Relaxed structures from a DFT study of O on Sb's site at the Sb core of the 30° Shockley partial in GaSb (F-43m)

They can include metastable forms and reference structures, such as a clean host or a free molecule. Learned potentials proposed many of the starting structures, and made any amorphous part.

The defect in the dipole's cell (Ga288OSb287, charge -1), relaxed in r2SCAN:
576
Lattice="23.1983 -21.2788 1.0439 21.9976 21.2788 -0.9209 0 0 17.3492" pbc="T T T"
Sb 13.518 10.166 -0.392
Ga 31.082 11.11 -0.293
Sb 18.59 6.623 -0.203
Sb 26.131 6.632 -0.161
Ga 21.103 7.504 -0.162
Ga 28.626 7.524 -0.214
Sb 21.085 10.161 -0.175
Sb 28.602 10.181 -0.214
Ga 16.041 11.043 -0.25
Ga 23.594 11.047 -0.164
Sb 16.074 13.711 -0.217
Ga 26.108 14.594 -0.151
Ga 18.64 3.968 -0.129
Ga 26.196 3.976 -0.106
Sb 23.605 13.703 -0.123
Ga 18.597 14.591 -0.139
Sb 26.14 17.246 -0.074
Ga 23.815 0.429 0.05
Sb 18.668 17.251 -0.048
Ga 21.192 18.15 -0.017
Ga 16.363 0.426 0.107
Sb 13.874 -0.456 0.168
Ga 14.031 -3.095 0.305
Ga 29.066 -3.097 0.262
Sb 34.231 -3.877 0.433
Ga 34.214 -6.566 0.532
Ga 11.574 -6.624 0.599
Sb 9.088 -7.528 0.669
Sb 11.558 -3.965 0.658
Ga 6.633 -3.138 0.766
Ga 36.779 -3.035 0.932
Sb 6.865 -0.49 0.954
Ga 4.391 0.451 1.101
Sb 44.619 -0.462 1.191
Ga 42.14 0.446 1.253
Sb 4.609 3.105 1.312
Sb 36.944 -0.387 1.412
Ga 7.177 3.914 1.411
Ga 11.511 0.096 1.505
Sb 7.206 6.595 1.497
Ga 37.319 4.068 1.627
Sb 12.126 2.816 1.73
Sb 37.353 6.709 1.666
Ga 9.73 7.482 1.674
Ga 12.258 11.088 1.746
Sb 34.834 3.227 1.83
Sb 14.735 6.501 1.846
Ga 32.36 7.581 1.806
Sb 32.342 10.222 1.839
Ga 14.722 3.78 1.916
Sb 29.887 6.644 1.942
Ga 17.264 7.439 1.945
Sb 17.283 10.12 1.93
Ga 29.945 3.987 2.006
Sb 22.373 6.625 2.013
Ga 24.877 7.516 2.008
Sb 24.857 10.175 1.999
Ga 19.803 11.02 1.99
Ga 27.359 11.077 1.962
Sb 19.835 13.688 2.032
Sb 27.37 13.739 2.002
Sb 32.525 -0.433 2.131
Sb 19.926 3.083 2.057
Sb 27.461 3.09 2.064
Ga 22.43 3.969 2.072
Ga 22.349 14.582 2.054
Sb 22.411 17.242 2.143
Ga 24.924 18.139 2.126
Sb 25.125 -0.457 2.207
Ga 20.06 0.433 2.24
Ga 27.617 0.435 2.165
Sb 17.567 -0.451 2.31
Sb 20.273 -18.166 2.387
Ga 22.78 -17.271 2.353
Sb 22.841 -14.615 2.433
Ga 25.355 -13.734 2.443
Ga 22.83 -6.643 2.44
Sb 22.768 -3.989 2.369
Ga 17.726 -3.102 2.395
Ga 25.27 -3.109 2.372
Ga 17.851 -13.702 2.5
Sb 17.854 -11.053 2.528
Sb 25.375 -11.075 2.474
Ga 20.354 -10.174 2.477
Ga 27.893 -10.2 2.519
Sb 20.328 -7.522 2.46
Sb 27.883 -7.537 2.491
Ga 15.312 -6.624 2.545
Sb 15.24 -3.978 2.505
Sb 30.355 -3.981 2.474
Ga 32.865 -3.052 2.529
Ga 30.397 -6.643 2.571
Sb 32.946 -11.112 2.677
Ga 12.841 -10.174 2.672
Sb 12.825 -7.524 2.72
Sb 35.48 -7.507 2.736
O 10.17 -0.807 2.675
Ga 34.815 0.712 2.662
Ga 10.279 -2.768 2.772
Ga 7.873 -6.622 2.854
Sb 7.874 -3.952 2.926
Ga 38.013 -6.657 2.982
Ga 8.476 0.14 3.037
Sb 38.07 -3.993 3.074
Ga 40.62 -3.127 3.172
Sb 3.101 -0.473 3.217
Ga 0.62 0.45 3.284
Sb 40.9 -0.471 3.405
Ga 38.432 0.4 3.509
Sb 8.506 2.881 3.53
Sb 38.542 3.094 3.738
Ga 11.001 3.831 3.893
Sb 11.003 6.53 3.864
Ga 36.108 7.584 3.853
Sb 13.517 10.155 3.937
Ga 33.626 4.18 3.989
Sb 33.589 6.789 3.986
Ga 13.51 7.469 3.986
Ga 31.092 11.074 4.032
Sb 16.092 3.017 4.132
Sb 18.571 6.598 4.129
Ga 28.632 7.526 4.115
Sb 28.599 10.178 4.118
Ga 16.035 11.045 4.084
Sb 16.062 13.716 4.12
Sb 23.705 3.084 4.249
Sb 31.208 3.097 4.158
Ga 18.608 3.937 4.192
Ga 26.197 3.97 4.227
Sb 26.139 6.627 4.171
Ga 21.087 7.489 4.168
Sb 21.077 10.149 4.159
Ga 23.587 11.04 4.169
Sb 23.604 13.698 4.21
Ga 18.586 14.59 4.202
Ga 26.108 14.591 4.187
Sb 13.547 -0.491 4.285
Ga 31.277 0.414 4.308
Sb 26.147 17.245 4.277
Sb 18.646 17.251 4.3
Ga 21.168 18.148 4.324
Sb 21.378 -0.454 4.388
Sb 28.807 -0.455 4.388
Ga 16.089 0.357 4.4
Ga 23.865 0.432 4.367
Sb 24.017 -18.165 4.513
Ga 26.545 -17.278 4.525
Ga 21.498 -3.106 4.525
Ga 19.029 -17.27 4.575
Sb 19.087 -14.612 4.649
Sb 26.609 -14.618 4.613
Ga 21.588 -13.726 4.61
Sb 21.602 -11.069 4.642
Ga 24.11 -10.188 4.637
Sb 24.091 -7.532 4.618
Ga 26.602 -6.656 4.643
Ga 19.074 -6.639 4.63
Sb 19.007 -3.989 4.56
Sb 26.545 -4 4.563
Ga 29.05 -3.101 4.605
Ga 29.138 -13.749 4.679
Sb 29.165 -11.079 4.701
Ga 16.604 -10.168 4.705
Sb 16.579 -7.522 4.693
Ga 14.009 -3.041 4.694
Sb 14.112 -11.058 4.803
Ga 31.688 -10.188 4.817
Sb 31.701 -7.508 4.765
Sb 34.25 -3.88 4.767
Ga 11.523 -6.571 4.854
Ga 34.222 -6.569 4.865
Sb 11.505 -3.886 4.887
Sb 9.074 -7.554 4.999
Ga 6.647 -3.14 5.153
Ga 36.821 -3.078 5.248
Sb 6.977 -0.497 5.227
Ga 34.902 0.706 5.177
Ga 4.462 0.439 5.33
Sb 44.538 -0.462 5.551
Ga 42.056 0.447 5.636
Sb 4.614 3.093 5.631
Sb 37.188 -0.457 5.695
Ga 7.18 3.893 5.67
Sb 7.21 6.582 5.782
Ga 37.344 4.073 5.922
Sb 37.36 6.712 5.998
Ga 9.732 7.466 5.994
Sb 34.875 3.206 6.078
Ga 12.258 11.081 6.078
Sb 12.32 2.966 6.156
Sb 14.793 6.598 6.191
Ga 32.352 7.588 6.189
Sb 32.339 10.225 6.196
Ga 14.823 3.927 6.265
Ga 29.935 3.989 6.305
Sb 22.364 6.614 6.343
Sb 29.88 6.646 6.279
Ga 17.31 7.492 6.285
Ga 24.867 7.497 6.337
Sb 17.306 10.156 6.263
Sb 24.837 10.15 6.334
Ga 19.823 11.039 6.325
Ga 27.336 11.032 6.3
Sb 27.327 13.68 6.345
Sb 32.747 -0.375 6.412
Sb 19.92 3.077 6.38
Sb 27.453 3.089 6.403
Ga 22.424 3.959 6.402
Sb 19.847 13.699 6.364
Ga 22.358 14.591 6.387
Sb 17.579 -0.466 6.512
Ga 20.068 0.426 6.513
Ga 27.571 0.435 6.546
Sb 22.412 17.249 6.474
Ga 24.917 18.156 6.459
Sb 25.094 -0.46 6.569
Ga 12.611 0.319 6.646
Sb 20.256 -18.165 6.729
Ga 22.767 -17.269 6.693
Sb 22.764 -3.991 6.708
Ga 17.746 -3.107 6.723
Ga 25.265 -3.112 6.71
Sb 22.833 -14.612 6.772
Ga 17.856 -13.699 6.831
Ga 25.347 -13.726 6.778
Sb 25.374 -11.067 6.809
Ga 20.353 -10.175 6.816
Sb 20.327 -7.523 6.801
Sb 27.891 -7.525 6.826
Ga 22.828 -6.644 6.78
Sb 15.273 -4.019 6.808
Sb 30.378 -3.958 6.805
Ga 32.893 -3.013 6.849
Sb 17.854 -11.051 6.865
Ga 27.894 -10.189 6.854
Ga 15.319 -6.66 6.869
Ga 30.409 -6.626 6.902
Sb 32.947 -11.124 7.005
Ga 12.841 -10.185 6.969
Sb 12.823 -7.54 6.964
Sb 35.475 -7.512 7.075
Ga 7.82 -6.722 7.197
Ga 10.314 -3.245 7.184
Ga 38.004 -6.656 7.331
Sb 7.827 -4.09 7.288
Sb 38.05 -3.989 7.44
Ga 40.594 -3.115 7.522
Sb 3.138 -0.455 7.484
Ga 7.961 0.45 7.526
Ga 0.657 0.45 7.565
Sb 10.322 -0.659 7.775
Sb 40.779 -0.449 7.798
Ga 38.29 0.493 7.946
Sb 8.407 3.067 7.896
Sb 38.51 3.156 8.092
Ga 10.995 3.874 8.234
Sb 10.99 6.564 8.212
Ga 36.105 7.586 8.188
Ga 33.641 4.017 8.302
Sb 33.624 6.675 8.312
Ga 13.511 7.492 8.327
Sb 13.519 10.172 8.278
Ga 16.044 11.049 8.42
Ga 31.075 11.07 8.376
Sb 16.163 3.074 8.471
Sb 31.174 3.125 8.486
Ga 18.661 3.972 8.535
Sb 18.601 6.629 8.469
Sb 26.124 6.621 8.51
Ga 21.11 7.505 8.508
Ga 28.62 7.505 8.457
Sb 21.086 10.162 8.498
Sb 28.592 10.156 8.457
Ga 23.592 11.043 8.509
Sb 16.074 13.715 8.454
Ga 18.597 14.594 8.534
Ga 26.095 14.587 8.525
Ga 31.403 0.48 8.556
Sb 23.697 3.079 8.586
Ga 26.191 3.968 8.565
Sb 23.595 13.7 8.551
Sb 26.125 17.241 8.608
Sb 18.661 17.254 8.626
Sb 21.323 -0.456 8.72
Sb 28.908 -0.445 8.688
Ga 16.457 0.433 8.716
Ga 23.814 0.425 8.711
Ga 21.184 18.153 8.659
Sb 24.022 -18.166 8.84
Sb 14.016 -0.493 8.778
Ga 19.022 -17.264 8.919
Ga 26.547 -17.274 8.85
Sb 26.61 -14.617 8.937
Ga 21.583 -13.723 8.95
Sb 19.004 -3.992 8.899
Sb 26.553 -3.988 8.898
Ga 21.494 -3.106 8.865
Ga 29.064 -3.095 8.934
Sb 19.079 -14.606 8.99
Ga 29.145 -13.767 8.989
Sb 21.603 -11.066 8.98
Sb 29.168 -11.091 9.025
Ga 16.594 -10.183 9.047
Ga 24.111 -10.184 8.975
Sb 16.567 -7.536 9.036
Sb 24.097 -7.526 8.955
Ga 19.061 -6.644 8.969
Ga 26.608 -6.646 8.977
Ga 14.046 -3.146 8.988
Sb 14.089 -11.042 9.141
Ga 31.688 -10.192 9.145
Sb 31.697 -7.51 9.099
Sb 34.232 -3.877 9.106
Ga 11.613 -6.813 9.202
Ga 34.215 -6.567 9.203
Sb 11.632 -4.204 9.222
Sb 9.083 -7.58 9.336
Ga 6.615 -3.137 9.467
Ga 36.78 -3.034 9.605
Sb 6.663 -0.461 9.631
Ga 4.231 0.474 9.734
Sb 44.612 -0.459 9.86
Ga 42.135 0.446 9.924
Sb 4.578 3.117 9.982
Ga 7.135 3.983 10.048
Sb 36.951 -0.386 10.089
Sb 7.187 6.645 10.147
Ga 37.316 4.077 10.307
Sb 37.346 6.721 10.35
Ga 9.726 7.496 10.341
Ga 12.261 11.097 10.417
Sb 12.367 3.048 10.475
Sb 34.833 3.23 10.507
Sb 14.814 6.632 10.524
Ga 32.359 7.571 10.483
Sb 32.343 10.209 10.515
Ga 14.874 3.97 10.601
Sb 29.884 6.638 10.617
Ga 17.33 7.515 10.622
Sb 17.314 10.175 10.605
Ga 27.343 11.041 10.635
Sb 10.383 -0.664 10.697
Sb 19.94 3.088 10.729
Sb 27.455 3.088 10.739
Ga 22.438 3.968 10.745
Ga 29.941 3.982 10.682
Sb 22.374 6.623 10.686
Ga 24.874 7.504 10.682
Sb 24.845 10.158 10.674
Ga 19.83 11.052 10.665
Sb 19.845 13.711 10.707
Sb 27.339 13.691 10.672
Ga 22.356 14.596 10.73
Sb 32.527 -0.431 10.806
Ga 27.608 0.433 10.841
Sb 22.409 17.253 10.82
Ga 24.917 18.151 10.802
Sb 17.633 -0.453 10.94
Sb 25.113 -0.457 10.882
Ga 12.758 0.442 10.883
Ga 20.109 0.438 10.901
Ga 22.772 -17.268 11.022
Sb 22.768 -3.989 11.045
Ga 25.27 -3.11 11.047
Sb 20.267 -18.166 11.058
Sb 22.838 -14.613 11.104
Ga 25.351 -13.73 11.111
Sb 25.373 -11.071 11.144
Sb 20.326 -7.523 11.137
Ga 22.829 -6.644 11.116
Sb 30.355 -3.979 11.146
Ga 17.759 -3.106 11.07
Ga 17.85 -13.703 11.178
Sb 17.851 -11.055 11.207
Ga 20.351 -10.176 11.154
Ga 27.891 -10.197 11.181
Sb 27.882 -7.535 11.16
Ga 15.32 -6.662 11.218
Ga 30.397 -6.641 11.24
Sb 15.281 -4.013 11.162
Ga 32.865 -3.052 11.202
Sb 32.946 -11.1 11.345
Ga 10.35 -3.245 11.326
Ga 34.819 0.713 11.338
Ga 12.849 -10.203 11.355
Sb 12.836 -7.564 11.397
Sb 35.482 -7.501 11.409
Ga 7.834 -6.706 11.52
Sb 7.854 -4.066 11.58
Ga 38.016 -6.652 11.656
Sb 38.072 -3.989 11.749
Ga 8.128 0.454 11.681
Ga 40.621 -3.123 11.849
Sb 3.062 -0.461 11.907
Ga 0.592 0.453 11.968
Sb 40.912 -0.468 12.088
Ga 38.44 0.401 12.189
Sb 8.445 3.072 12.201
Sb 38.543 3.096 12.414
Sb 10.999 6.581 12.542
Ga 36.103 7.598 12.545
Ga 11.018 3.892 12.573
Sb 13.522 10.182 12.616
Ga 33.625 4.181 12.668
Sb 33.587 6.791 12.667
Ga 13.52 7.503 12.665
Ga 31.097 11.068 12.709
Sb 16.156 3.091 12.818
Sb 31.207 3.099 12.835
Sb 18.602 6.631 12.808
Sb 26.138 6.626 12.849
Ga 21.111 7.509 12.848
Ga 28.632 7.524 12.793
Sb 21.091 10.167 12.836
Sb 28.601 10.175 12.794
Ga 16.045 11.063 12.762
Ga 23.598 11.051 12.847
Sb 16.067 13.73 12.798
Sb 23.704 3.085 12.929
Ga 18.664 3.974 12.878
Ga 26.196 3.97 12.905
Sb 23.613 13.709 12.886
Ga 18.592 14.6 12.88
Ga 26.117 14.598 12.859
Sb 26.171 17.256 12.936
Ga 31.275 0.414 12.983
Sb 18.65 17.259 12.978
Ga 21.172 18.154 13.005
Sb 13.863 -0.477 13.119
Sb 21.372 -0.451 13.079
Sb 28.803 -0.455 13.063
Ga 16.338 0.446 13.077
Ga 23.862 0.432 13.051
Sb 24.002 -18.162 13.185
Ga 26.522 -17.263 13.196
Sb 19.016 -3.99 13.243
Sb 26.545 -4.002 13.24
Ga 21.506 -3.104 13.205
Ga 19.03 -17.27 13.252
Sb 19.088 -14.612 13.326
Sb 26.6 -14.607 13.285
Ga 21.591 -13.727 13.287
Ga 29.122 -13.722 13.344
Sb 21.603 -11.07 13.318
Ga 24.112 -10.189 13.313
Sb 24.091 -7.532 13.294
Ga 26.605 -6.661 13.319
Ga 19.072 -6.642 13.31
Ga 14.021 -3.126 13.32
Ga 29.05 -3.102 13.28
Sb 29.16 -11.06 13.369
Ga 16.602 -10.173 13.388
Sb 16.577 -7.527 13.381
Sb 31.701 -7.499 13.436
Sb 34.251 -3.878 13.442
Sb 14.103 -11.04 13.512
Ga 31.687 -10.176 13.485
Ga 34.224 -6.566 13.54
Ga 11.555 -6.616 13.553
Sb 11.528 -3.95 13.577
Sb 9.086 -7.563 13.669
Ga 6.682 -3.137 13.793
Ga 36.822 -3.078 13.923
Sb 6.935 -0.474 13.893
Ga 34.904 0.705 13.853
Ga 4.441 0.448 14.02
Sb 44.554 -0.458 14.255
Ga 42.067 0.446 14.327
Sb 4.595 3.109 14.297
Ga 7.128 3.989 14.347
Sb 37.19 -0.457 14.37
Sb 7.192 6.649 14.464
Ga 37.345 4.072 14.599
Sb 37.363 6.712 14.678
Ga 9.723 7.509 14.667
Sb 12.332 3.052 14.824
Sb 34.876 3.205 14.755
Ga 12.261 11.093 14.759
Ga 14.842 3.967 14.942
Sb 14.807 6.63 14.866
Ga 32.354 7.598 14.87
Sb 17.315 10.173 14.94
Sb 32.339 10.238 14.881
Ga 29.936 3.994 14.983
Sb 22.372 6.623 15.025
Sb 29.881 6.653 14.959
Ga 17.324 7.512 14.959
Ga 24.875 7.508 15.016
Sb 24.848 10.163 15.011
Ga 19.832 11.05 15.001
Ga 27.348 11.052 14.975
Sb 19.856 13.709 15.041
Sb 27.349 13.704 15.015
Sb 32.747 -0.375 15.085
Sb 19.93 3.086 15.074
Sb 27.454 3.092 15.081
Ga 22.433 3.967 15.087
Ga 22.369 14.599 15.063
Sb 22.43 17.258 15.146
Ga 24.941 18.163 15.123
Ga 20.081 0.435 15.226
Ga 27.57 0.436 15.224
Sb 17.59 -0.456 15.266
Sb 25.092 -0.46 15.251
Ga 12.651 0.435 15.273
Sb 20.259 -18.165 15.407
Ga 22.77 -17.27 15.374
Sb 22.765 -3.991 15.39
Ga 17.749 -3.105 15.4
Ga 25.267 -3.113 15.388
Sb 22.837 -14.613 15.45
Ga 17.859 -13.699 15.51
Ga 25.351 -13.726 15.461
Sb 17.855 -11.05 15.546
Sb 25.377 -11.067 15.487
Ga 20.355 -10.175 15.493
Ga 27.898 -10.193 15.538
Sb 20.327 -7.523 15.48
Sb 27.893 -7.528 15.505
Ga 22.829 -6.645 15.458
Sb 15.269 -4.003 15.491
Sb 30.378 -3.959 15.48
Ga 32.893 -3.014 15.525
Ga 15.313 -6.647 15.551
Ga 30.41 -6.626 15.579
Sb 32.944 -11.092 15.68
Ga 12.831 -10.138 15.685
Sb 12.804 -7.479 15.718
Sb 35.477 -7.503 15.754
Ga 7.846 -6.686 15.858
Sb 7.873 -4.046 15.939
Ga 10.346 -3.12 15.852
Ga 38.007 -6.651 16.01
Sb 38.052 -3.985 16.117
Ga 8.038 0.488 16.142
Ga 40.597 -3.115 16.201
Sb 3.2 -0.453 16.206
Sb 10.433 -0.512 16.34
Ga 0.702 0.445 16.272
Sb 40.78 -0.45 16.479
Sb 8.378 3.108 16.527
Ga 38.291 0.49 16.623
Sb 38.515 3.151 16.765
Ga 10.944 3.911 16.9
Sb 10.976 6.59 16.868
Ga 36.106 7.589 16.866
Ga 33.641 4.019 16.977
Sb 33.625 6.678 16.988
Ga 13.501 7.482 17.007
Sb 16.136 3.061 17.147
Ga 31.405 0.481 17.23
Sb 31.175 3.126 17.16
Sb 23.702 3.084 17.268
Sb 21.323 -0.453 17.424
Sb 28.912 -0.446 17.362
Sb 24.033 -18.167 17.521
Ga 26.557 -17.279 17.535
Ga 21.489 -3.105 17.543
Ga 19.026 -17.266 17.596
Sb 26.616 -14.62 17.622
Ga 21.587 -13.724 17.627
Sb 24.1 -7.528 17.631
Ga 19.059 -6.638 17.645
Sb 18.995 -3.986 17.583
Sb 26.556 -3.99 17.575
Sb 19.083 -14.608 17.666
Ga 29.15 -13.77 17.7
Sb 21.607 -11.067 17.656
Sb 29.169 -11.094 17.718
Ga 16.594 -10.17 17.724
Ga 24.115 -10.185 17.653
Sb 16.562 -7.52 17.718
Ga 26.611 -6.649 17.655
Sb 14.091 -11.037 17.825
Ga 31.687 -10.189 17.83
Sb 31.696 -7.508 17.779
